First-principles data

PBEsol run on SrRbSb (space group P4/nmm, #129) (remark: doubtful) finished: ε∞ (isotropic average) = 6.259, long-wavelength index of refraction (isotropic average) = 2.502
r2SCAN+D3(BJ)-ATM run on GeZrSnO6 (space group Cm) finished: ε∞ (isotropic average) = 4.087, long-wavelength index of refraction (isotropic average) = 2.022
GAM run on CdB2PbO6 (space group R-3, #148) finished: ε∞ (isotropic average) = 4.217, long-wavelength index of refraction (isotropic average) = 2.054, refractive index difference ne − no = -0.257
PBEsol run on SrPtH2 (space group R-3m) (remark: doubtful) finished: ε∞ (isotropic average) = 8.368, long-wavelength index of refraction (isotropic average) = 2.893
r2SCAN+D3(BJ)-ATM run on BiAl2NaO6 (space group R3, #146), fixed NaTi2BiO6 cell (remark: doubtful) finished: ε∞ (isotropic average) = 4.873, long-wavelength index of refraction (isotropic average) = 2.208
HLE16 run on AlTl2H5 (space group P4/mmm, #123) finished: ε∞ (isotropic average) = 4.475, long-wavelength index of refraction (isotropic average) = 2.115
HLE16 run on YSeF (space group P-6m2, #187) finished: ε∞ (isotropic average) = 6.033, long-wavelength index of refraction (isotropic average) = 2.456
r²SCAN run on Al2Ca3Te6 (space group R3, #146) (remark: doubtful) finished: ε∞ (isotropic average) = 5.957, long-wavelength index of refraction (isotropic average) = 2.441
r2SCAN+D4 run on Cd2SiS4 (space group I-42m, #121) finished: ε∞ (isotropic average) = 4.852, long-wavelength index of refraction (isotropic average) = 2.203, refractive index difference ne − no = -0.012
PBEsol run on Hf2PbCaO6 (space group Imm2, #44) finished: ε∞ (isotropic average) = 5.435, long-wavelength index of refraction (isotropic average) = 2.331
r²SCAN run on ZrTi3N4O2 (space group Amm2) finished: ε∞ (isotropic average) = 7.135, long-wavelength index of refraction (isotropic average) = 2.671
PBEsol run on GaCu2BTe4 (space group I-4, #82), +1% uniaxial strain parallel to [100] (remark: doubtful) finished: ε∞ (isotropic average) = 13.20, long-wavelength index of refraction (isotropic average) = 3.633
PBEsol run on BaCsBr3 (space group R-3c, #167) finished: ε∞ (isotropic average) = 2.856, long-wavelength index of refraction (isotropic average) = 1.690, refractive index difference ne − no = -0.032
r²SCAN run on ZrBaO3 (space group I4/mcm, #140) (remark: doubtful) finished: ε∞ (isotropic average) = 4.483, long-wavelength index of refraction (isotropic average) = 2.117; vs observed: ZrBaO3 (Pm-3m): electronic permittivity 4
N12 run on geikielite (TiMgO3), -2.4% uniaxial strain parallel to [1-100] finished: ε∞ (isotropic average) = 4.672, long-wavelength index of refraction (isotropic average) = 2.162; vs observed: unstrained TiMgO3 (geikielite (hexagonal), R-3): refractive index 2.19 (mean index)
PBEsol run on MgCaRb2As2 (space group P-4m2, #115), fixed Rb2CaMgSb2 cell (remark: doubtful) finished: ε∞ (isotropic average) = 7.053, long-wavelength index of refraction (isotropic average) = 2.656
PBEsol run on Nb2LuLaO8 (space group I-4, #82) finished: ε∞ (isotropic average) = 4.913, long-wavelength index of refraction (isotropic average) = 2.216, refractive index difference ne − no = -0.065
r²SCAN run on Na2InSbI3Br3 (space group P1) finished: ε∞ (isotropic average) = 4.946, long-wavelength index of refraction (isotropic average) = 2.224
r²SCAN run on PoGa2S4 (space group I4/m, #87) finished: ε∞ (isotropic average) = 6.593, long-wavelength index of refraction (isotropic average) = 2.568, refractive index difference ne − no = -0.357
PBEsol run on Rb2SICl3Br2 (space group Fmm2, #42), fixed Cs2SICl3Br2 cell finished: ε∞ (isotropic average) = 4.313, long-wavelength index of refraction (isotropic average) = 2.077
PBEsol run on Mg2NaCsAs2 (space group P4mm, #99) (remark: doubtful) finished: ε∞ (isotropic average) = 7.936, isotropic average of the lattice thermal conductivity tensor at 300 K = 1.719 W m⁻¹ K⁻¹, lattice thermal conductivity κ⊥ (normal to c) at 300 K = 2.289 W m⁻¹ K⁻¹, c-axis κ_lat at 300 K = 0.578 W m⁻¹ K⁻¹, average lattice thermal conductivity of the isotopically pure crystal at 300 K = 1.737 W m⁻¹ K⁻¹, long-wavelength index of refraction (isotropic average) = 2.817
r²SCAN run on BiTaO5 (space group C2/c, #15) finished: ε∞ (isotropic average) = 3.939, long-wavelength index of refraction (isotropic average) = 1.985
PBEsol run on Zn2Mg3Te5 (space group I-4m2, #119), +2.25% uniaxial strain parallel to [001] finished: ε∞ (isotropic average) = 6.831, long-wavelength index of refraction (isotropic average) = 2.614
PBEsol run on K2PtS2 (space group Cmc21) finished: ε∞ (isotropic average) = 5.413, long-wavelength index of refraction (isotropic average) = 2.327